DFT results

Compound & Space group & System & Functional & Remark & ΔE$_{sub}$ [eV] \\
\hline
monoclinic AsS$_{2}$ & P2$_{1}$ & germanium on the sulfur site (site 1 of 8), 1-in-16 replacement & r²SCAN+D3(BJ) & - & 1.93 \\
hexagonal RuScSi & P$\bar{6}$2m & gallium on the silicon site (9-fold site), 1-in-9 replacement & r²SCAN & - & 0.55 \\
cubic CmO$_{2}$ & Fm$\bar{3}$m & tantalum on the Cm site, 1-in-8 replacement & GGA-PBEsol & doubtful & -0.40 \\
trigonal Cr$_{2}$N$_{5}$TiW$_{2}$ & P3m1 & boron on the nitrogen site (site 1 of 5), 1-in-20 replacement & GGA-PBEsol & doubtful & 0.00 \\
chalcopyrite zinc silicon diphosphide & I$\bar{4}$2d & antimony on the zinc site, 1-in-10 replacement & HSE06 & doubtful: it includes the strain energy of another functional's geometry & 4.06 \\
orthorhombic Ag$_{2}$CdGeS$_{4}$ & Pna2$_{1}$ & gallium on the cadmium site, 1-in-4 replacement & r²SCAN+SOC & - & 1.00 \\
Ruddlesden-Popper Ba2ZrO4 & I4/mmm & Ir substituting for Zr, 1 in 5 & HSE06 & doubtful: it includes the strain energy of another functional's geometry & 8.39 \\
α-tellurium(IV) oxide & - & hafnium on the tellurium site, 1-in-8 replacement & WC & doubtful: it includes the strain energy of another functional's geometry & -6.73 \\
tetragonal AlLa$_{2}$Mg & P4/mmm & silicon on the aluminum site, 1-in-8 replacement & GGA-PBEsol & - & -0.44 \\
orthorhombic AuLa$_{2}$Pd$_{4}$Sb$_{3}$ & C222 & cadmium on the antimony site (4-fold site), 1-in-9 replacement & r²SCAN & - & 0.89 \\
monoclinic B$_{4}$Co$_{4}$Fe$_{3}$Ni & Cm & ruthenium on the iron site (next to 4 B, 5 Co, 3 Fe and 3 Ni), 1-in-9 replacement & r²SCAN & - & 0.52 \\
Mn2CoGe & F-43m & Bi substituting for Co, 1 in 8 & MS-B86bl & doubtful: it includes the strain energy of another functional's geometry & 1.98 \\
Li2LaYTe4 & P2/m & Na substituting for Li (site 2 of 2), 1 in 8 & HSE06 & - & 0.07 \\
Cu4TiTe4 & I-42m & P substituting for Te, 1 in 16 & PET-OMat-S (machine-learned potential) & - & 0.30 \\
monoclinic S$_{2}$Sb & C2/m & tin on the antimony site (site 2 of 2), 1-in-12 replacement & optB88-vdW & doubtful: it includes the strain energy of another functional's geometry & 0.00 \\
monoclinic MgS$_{3}$Zn$_{2}$ & Cm & cadmium on the zinc site, 1-in-10 replacement & SevenNet-l3i5 (machine-learned potential) & - & 0.43 \\
tetragonal GeHf$_{2}$ & I4/mcm & aluminum on the germanium site, 1-in-8 replacement & r²SCAN & - & 0.98 \\
Sr2Pt4CuAl3 & P-4m2 & In substituting for Al (4-fold site), 1 in 12 & PET-OMAD-S (machine-learned potential) & - & 0.57 \\
hexagonal OSc$_{3}$Zn & P6$_{3}$/m & fluorine on the oxygen site, 1-in-6 replacement & SevenNet-l3i5 (machine-learned potential) & - & 0.72 \\
rhombohedral KP$_{3}$Zn$_{4}$ & R$\bar{3}$m & arsenic on the phosphorus site (6-fold site), 1-in-12 replacement & HSE06 & doubtful: it includes the strain energy of another functional's geometry & -0.07 \\
monoclinic HfN$_{6}$Ti$_{3}$Zr$_{2}$ & P2/m & carbon on the nitrogen site (next to 4 Ti and 2 Zr), 1-in-12 replacement & GGA-PBEsol & - & 1.63 \\
zinc-blende mercury(II) selenide & - & manganese on the mercury site, 1-in-16 replacement & MACE-MPA-0 (machine-learned potential) & - & -0.51 \\
V6WGe & Pm-3 & Mn substituting for W, 1 in 4 & GGA-PBEsol & - & -0.64 \\
rhombohedral Al4C3 & R-3m & S substituting for C (6-fold site), 1 in 21 & r²SCAN & - & 1.58 \\
AgInSn2 & P4/mmm & Pb substituting for Ag, 1 in 9 & HSE06 & - & 0.32 \\
hexagonal O$_{11}$SrTa$_{4}$ & P6$_{3}$22 & lead on the tantalum site (site 2 of 2), 1-in-8 replacement & HSE06 & doubtful: it includes the strain energy of another functional's geometry & 10.36 \\
black elemental phosphorus & Cmce & substitutional bismuth atom, 1-in-24 replacement & PET-OMAD-S+D3(BJ) (machine-learned potential) & doubtful: it relaxed to a cell whose proportions differ from the given one's by over 8% & 0.64 \\
trigonal GeSi$_{2}$Sn & P3m1 & antimony on the tin site (next to 3 Ge and 1 Si), 1-in-12 replacement & HSE06 & doubtful: it includes the strain energy of another functional's geometry & 0.61 \\
tetragonal HgMg$_{2}$Te$_{4}$Zn & P$\bar{4}$m2 & indium on the zinc site, 1-in-4 replacement & r²SCAN+D3(BJ)-ATM & doubtful & 0.77 \\
tetragonal Ag$_{3}$Al$_{5}$ & P4mm & cadmium on the aluminum site (site 5 of 5), 1-in-20 replacement & HSE06 & - & 0.20 \\
monoclinic AsInS & P2$_{1}$/m & cadmium on the indium site, 1-in-8 replacement & MS-PBEl & doubtful: it includes the strain energy of another functional's geometry & 0.16 \\
triclinic B$_{3}$KO$_{6}$Zn & P$\bar{1}$ & bismuth on the zinc site, 1-in-4 replacement & r²SCAN+D4 & - & 2.81 \\